DFT results

## Zr in place of Ti at the interface of TiSi(101) on Si(001), 0.84×10¹⁴ per cm²
DFT-r2SCAN results
remark: an idealized interface; this method failed its lab check
impurity segregation energy (interface minus bulk TiSi): -0.04 eV
change in n-type Schottky barrier height (doped − undoped): 0.00 eV

## Si→S substitution at the NiSi(001)/Si(001) junction interface, sheet concentration of 1.12×10¹⁴ atoms/cm²
DFT-r2SCAN results
remark: a nearly equal site gives another shift; the contact is strongly strained; the reference site may not be converged; an idealized interface; this method failed its lab check
solute segregation energy ΔE_seg referenced to a bulk-like site in Si: -2.12 eV
impurity segregation energy (interface minus bulk NiSi): -1.69 eV
partition energy in NiSi relative to Si: -0.43 eV

## interfacial Sb occupying an Ge-or-Si site in the CoSi2(001)/Si0.5Ge0.5(001) contact, sheet concentration of 1.62×10¹⁴ atoms/cm²
DFT-r2SCAN results
remark: a nearly equal site gives another shift; the contact is strongly strained; an idealized interface; this method failed its lab check
impurity segregation energy (interface minus bulk Si0.5Ge0.5): -0.56 eV
impurity segregation energy (interface minus bulk CoSi2): -0.73 eV
E(dopant in CoSi2) − E(dopant in Si0.5Ge0.5): 0.17 eV

## C_Si substitutional impurity at the NiSi(101)∥Si(111) interface, sheet concentration of 1.95×10¹⁴ atoms/cm²
DFT-r2SCAN results
remark: another sort of site lies lower; a lone dopant may differ; an idealized interface; this method failed its lab check
solute segregation energy ΔE_seg referenced to a bulk-like site in Si: -0.62 eV
impurity segregation energy (interface minus bulk NiSi): -2.36 eV
partition energy in NiSi relative to Si: 1.73 eV
change in n-type Schottky barrier height (doped − undoped): 0.20 eV

## TiN contact, (111) face, on the (0001) face of 4H-SiC, with phosphorus on silicon sites at the interface, sheet concentration of 3.05×10¹⁴ atoms/cm²
DFT-HSE06 results
remark: the reference site may not be converged; a lone dopant may differ; an idealized interface; the same calculation in r2SCAN failed its lab check on Si and Ge
impurity segregation energy at the interface with respect to the 4H-SiC bulk: -1.13 eV

## Si→Al substitution at the NiSi2(001)/Si(001) junction interface, sheet concentration of 1.69×10¹⁴ atoms/cm²
DFT-r2SCAN results
remark: the reference site may not be converged; an idealized interface; this method failed its lab check
solute segregation energy ΔE_seg referenced to a bulk-like site in Si: -1.68 eV
impurity segregation energy (interface minus bulk NiSi2): 0.21 eV
partition energy in NiSi2 relative to Si: -1.89 eV

## Al(001)/Si(001) interface with Ge on the Si site, sheet concentration of 0.42×10¹⁴ atoms/cm²
DFT-r2SCAN results
remark: the contact is strongly strained; an idealized interface; this method failed its lab check
solute segregation energy ΔE_seg referenced to a bulk-like site in Si: -0.19 eV

## In0.5Al0.5As/In0.5Ga0.5As(001) heterojunction with an interfacial S_As defect, sheet concentration of 0.72×10¹⁴ atoms/cm²
DFT-r2SCAN results
impurity segregation energy (interface minus bulk In0.5Ga0.5As): 0.02 eV
impurity segregation energy (interface minus bulk In0.5Al0.5As): -0.07 eV

## Te in place of Ge at the interface of GaAs on Ge(001), 1.55×10¹⁴ per cm²
DFT-r2SCAN results
solute segregation energy ΔE_seg referenced to a bulk-like site in Ge: -0.19 eV

## substitutional S on the N site at the TiN(111)/GaN(10-10) interface, sheet concentration of 3.03×10¹⁴ atoms/cm²
DFT-r2SCAN results
remark: the contact is strongly strained; the reference site may not be converged; a lone dopant may differ; an idealized interface; this method failed its lab check on Si and Ge
impurity segregation energy (interface minus bulk GaN): -2.42 eV
impurity segregation energy (interface minus bulk TiN): -2.04 eV
E(dopant in TiN) − E(dopant in GaN): -0.39 eV

## Be in place of Al, Ga or In at the interface of In0.5Al0.5P on In0.5Ga0.5P(001), 1.55×10¹⁴ per cm²
DFT-HSE06 results
impurity segregation energy (interface minus bulk In0.5Ga0.5P): 0.03 eV
impurity segregation energy (interface minus bulk In0.5Al0.5P): -0.18 eV
E(dopant in In0.5Al0.5P) − E(dopant in In0.5Ga0.5P): 0.21 eV

## S-for-Si substitution at the TiSi2(010)/Si(001) interface, TiSi2 in the C54 phase, sheet concentration of 0.67×10¹⁴ atoms/cm²
DFT-r2SCAN results
remark: the contact is strongly strained; an idealized interface; this method failed its lab check
solute segregation energy ΔE_seg referenced to a bulk-like site in Si: -2.61 eV
interface segregation energy relative to bulk C54-TiSi2: -0.82 eV

## substitutional O on the N site at the TiN(111)/GaN(10-10) interface, sheet concentration of 0.76×10¹⁴ atoms/cm²
DFT-r2SCAN results
remark: the contact is strongly strained; the reference site may not be converged; an idealized interface; this method failed its lab check on Si and Ge
impurity segregation energy (interface minus bulk GaN): -2.30 eV
impurity segregation energy (interface minus bulk TiN): -1.79 eV

## palladium contact on GaAs, Pd(001)/GaAs(001), with beryllium on the gallium site at the interface, sheet concentration of 1.56×10¹⁴ atoms/cm²
DFT-r2SCAN results
remark: a nearly equal site gives another shift; the reference site may not be converged; a lone dopant may differ; an idealized interface; this method failed its lab check on Si and Ge
impurity segregation energy (interface minus bulk GaAs): -0.46 eV

## substitutional B on the Ge or Si site at the SiO2/Si0.75Ge0.25(001) heterointerface, sheet concentration of 1.66×10¹⁴ atoms/cm²
DFT-HSE06 results
remark: an idealized interface; this method failed its lab check
impurity segregation energy (interface minus bulk Si0.75Ge0.25): -0.40 eV

## As in place of Si at the interface of Ti5Si3(10-11) on Si(001), 1.69×10¹⁴ per cm²
DFT-HSE06 results
remark: another sort of site lies lower; the contact is strongly strained; an idealized interface; the same calculation in r2SCAN failed its lab check
solute segregation energy ΔE_seg referenced to a bulk-like site in Si: -1.17 eV
impurity segregation energy (interface minus bulk Ti5Si3): 0.04 eV
partition energy in Ti5Si3 relative to Si: -1.21 eV

## O interstitial at the NiGe(010)/Ge(001) interface, sheet concentration of 0.78×10¹⁴ atoms/cm²
DFT-r2SCAN results
remark: another sort of site lies lower; an idealized interface; this method failed its lab check
solute segregation energy ΔE_seg referenced to a bulk-like site in Ge: -0.45 eV
impurity segregation energy (interface minus bulk NiGe): -1.63 eV

## Cl interstitial at the NiGe(101)/Ge(111) interface, sheet concentration of 0.9×10¹⁴ atoms/cm²
DFT-r2SCAN results
remark: another sort of site lies lower; an idealized interface; this method failed its lab check
solute segregation energy ΔE_seg referenced to a bulk-like site in Ge: -2.90 eV
impurity segregation energy (interface minus bulk NiGe): -4.06 eV

## Y_Ti at the C54-TiSi2(010)/Si(001) interface, sheet concentration of 1.35×10¹⁴ atoms/cm²
DFT-r2SCAN results
remark: the contact is strongly strained; an idealized interface; this method failed its lab check
interface segregation energy relative to bulk C54-TiSi2: -1.79 eV

## In_Si substitutional impurity at the TiSi(111)∥Si(001) interface, sheet concentration of 1.12×10¹⁴ atoms/cm²
DFT-HSE06 results
remark: a nearly equal site gives another shift; the reference site may not be converged; an idealized interface; the same calculation in r2SCAN failed its lab check
solute segregation energy ΔE_seg referenced to a bulk-like site in Si: -1.30 eV
impurity segregation energy (interface minus bulk TiSi): -1.97 eV
partition energy in TiSi relative to Si: 0.67 eV

## Na as an interstitial at the interface of Si0.75Ge0.25 on Si(001), 0.84×10¹⁴ per cm²
DFT-r2SCAN results
remark: the alloy is an ordered stand-in
solute segregation energy ΔE_seg referenced to a bulk-like site in Si: -0.17 eV
impurity segregation energy (interface minus bulk Si0.75Ge0.25): 0.02 eV

## Si0.75Ge0.25/Si(001) heterostructure with an interfacial Ge or Si atom replaced by Be, sheet concentration of 0.84×10¹⁴ atoms/cm²
DFT-r2SCAN results
remark: the alloy is an ordered stand-in
solute segregation energy ΔE_seg referenced to a bulk-like site in Si: -0.29 eV
impurity segregation energy (interface minus bulk Si0.75Ge0.25): 0.06 eV

## Si0.75Ge0.25/Si(001) heterostructure with an interfacial Ge or Si atom replaced by S, sheet concentration of 0.84×10¹⁴ atoms/cm²
DFT-r2SCAN results
remark: the alloy is an ordered stand-in
solute segregation energy ΔE_seg referenced to a bulk-like site in Si: -0.09 eV
impurity segregation energy (interface minus bulk Si0.75Ge0.25): 0.02 eV

## Si→P substitution at the PtSi(001)/Si(001) junction interface, sheet concentration of 0.84×10¹⁴ atoms/cm²
DFT-r2SCAN results
remark: the reference site may not be converged; an idealized interface; this method failed its lab check
solute segregation energy ΔE_seg referenced to a bulk-like site in Si: -0.91 eV
impurity segregation energy (interface minus bulk PtSi): -1.82 eV
partition energy in PtSi relative to Si: 0.92 eV